Fe₂Co₁₃ (60-1) surface in C2/m | r2SCAN meta-GGA | surface energy 2.49 J/m2
LiCaBi in Pnma, (100) surface | r2SCAN meta-GGA | surface energy 0.71 J/m2
Ti2ZnN in P63/mmc | r2SCAN meta-GGA | volume per atom 13.0 Å3/atom
GaOF (302) surface in P4₁2₁2 | r2SCAN meta-GGA | surface energy 0.95 J/m2
Ag₂CdO₄ in I4₁/a | r2SCAN meta-GGA | ρ 7.52 g/cm3 | E_hull (compound itself excluded from the hull) -16 meV per atom | E_coh 3.06 eV per atom
CaMg₂Bi₂ in P-3m1 | r2SCAN+rVV10 | net magnetic moment μ 0.00 μ_B/atom
Mn₃Ru₂Si₃ in P6₃/mcm | r2SCAN meta-GGA | largest site-resolved magnetic moment 3.47 Bohr magnetons | saturation magnetization 0.00 T | magnitude of the spin polarisation of the Fermi-level density of states 0.00 % | ferromagnetic stabilization energy relative to the lowest competing magnetic order -23 meV per magnetic atom
ZnIn₂SnN₄ in Pmn2₁ | the study of doping limits (r2SCAN, against HSE06's band edges) | p-type dopability limit above the valence band edge 1.36 eV | n-type doping limit below the conduction band minimum -1.03 eV | higher of the two doping limits, each measured into the gap from its band edge 1.36 eV
AlSiCN in Pmc2₁ | G0W0 from r2SCAN | calculated G₀W₀ quasiparticle band gap 3.37 eV
K₃SbTe₃ in P2₁3 | HSE06 hybrid DFT | calculated direct band gap 2.39 eV | calculated band-gap energy (incl. SOC) 2.17 eV
ZrNbPd₆ (112) surface in P4/mmm | r2SCAN meta-GGA | surface energy 1.48 J/m2
V₅Si₄ in P4₁2₁2 | r2SCAN meta-GGA | largest site-resolved magnetic moment 0.94 Bohr magnetons | saturation magnetization 0.19 T | magnitude of the spin polarisation of the Fermi-level density of states 28 % | ferromagnetic stabilization energy relative to the lowest competing magnetic order 8 meV per magnetic atom